First-principles data

According to r²SCAN+D3(BJ), Hf3ZrO8 (Pm, monoclinic) has a calculated widest gap near the Fermi level of 3.810 eV and a calculated gap between filled and empty levels of 3.810 eV.
According to DFT (r2SCAN), neutral Sn_Ge in Sn2GeSi5 (Cmm2, orthorhombic) (32-atom supercell) has a calculated widest gap near the Fermi level of 0.315 eV and a calculated gap between filled and empty levels of 0.315 eV.
According to hybrid DFT (HSE06), O_S in MgCdZn2S4 (I-42m, tetragonal) (sublattice concentration 1/20) has a calculated widest gap near the Fermi level of 2.923 eV and a calculated gap between filled and empty levels of 2.923 eV.
At the hybrid DFT (HSE06) level, ZB InAs shows a calculated widest gap near the Fermi level of 0.524 eV and a calculated gap between filled and empty levels of 0.524 eV. As measured, it has a band gap of 0.36 eV (sphalerite, at Γ).